When K4ZnCl6 [#167] is calculated with r²SCAN+rVV10, the splitting of the top two valence bands is 0.00 eV. We ran r2SCAN on Ac2HfO2N2 [#139] and found that its splitting of the top two valence bands is 0.00 eV. We ran r2SCAN on Cu2SO4 [#15] and found that its splitting of the top two valence bands is 0.18 eV. We ran r2SCAN on Cs2TlGaF6 [#225] and found that its splitting of the top two valence bands is 1.58 eV. When Ti(PO4)F [C2/c] is calculated with r2SCAN, the splitting of the top two valence bands is 0.00 eV. When Fr2AgAlF6 [#225] is calculated with r2SCAN, the splitting of the top two valence bands is 0.00 eV. When RbAuBr2 [#166] is calculated with r²SCAN+rVV10, the splitting of the top two valence bands is 0.00 eV. We ran r²SCAN+rVV10 on W3Te4Se2 [#156] and found that its splitting of the top two valence bands is 0.13 eV. When C12H23BrO3 [#2] is calculated with r²SCAN+rVV10, the splitting of the top two valence bands is 0.00 eV. When Tl2BiAuBr6 [P1] is calculated with r²SCAN+rVV10, the splitting of the top two valence bands is 0.33 eV. We ran r²SCAN+rVV10 on Na3Nd2TmTe6 [#12] and found that its splitting of the top two valence bands is 0.00 eV. When C5H8ClN5O6 [P-1] is calculated with r²SCAN+rVV10, the splitting of the top two valence bands is 0.23 eV.